| Formula | System | Theory | Remark | Electric quadrupole coupling constant C_Q of the O-17 nucleus [MHz] |
|---|---|---|---|---|
| amorphous phase of InGaZnO4 (270 K/ps quench) | O atom (bonded to 1 In and 2 Ga; to 2 In and 2 Ga without the defect; 2.45 Å from the defect) at interstitial H (charge -1; as a hydroxyl; nearest metals Zn at 2.4 Å, Ga at 2.4 Å, Ga at 2.8 Å, Ga at 3.4 Å and Ga at 3.6 Å) | LAK on r²SCAN geometries | such values missed their lab check; a learned potential made the glass; metals trap two of the electrons, and in HSE06 such forms are almost never as stable as charge +1; includes a lasting rearrangement of the glass | 3.52 |